r²SCAN run on Ta3Co4Rh [No. 65] (remark: doubtful: the cell and its end members may not have kept one structure) finished: ΔE_mix vs. Cmmm Ta3Rh5 and Cmmm Ta3Co5 = 8.701 meV atom⁻¹